Computed values

We ran HSE06 on r2SCAN geometries on 3.0×10²¹ cm⁻³ Ti-doped SiC (polytype 4H, P63mc, C-site dopant fraction 6.25%) (periodically repeated neutral dopants, k site coordinated by 4 Si, r2SCAN lattice constants of the pristine host, site symmetry m, no SOC) (remark: not checked against measurements; the structure may be peculiar to so small a cell) and found that its calculated mean position of the second-lowest impurity band in the band gap with respect to the valence band top is 1.74 eV, its calculated lowest energy of the second-lowest impurity band in the forbidden gap, measured from the valence-band maximum is 1.65 eV, its calculated top of the next-to-lowest impurity band within the gap, referenced to the VBM is 2.06 eV, its occupation fraction of the 2nd-lowest gap-state impurity band is 100 %, its Ti weight of the second-lowest in-gap impurity band is 47 % and its percentage of the second-lowest in-gap impurity band on the neighbors of Ti is 24 %.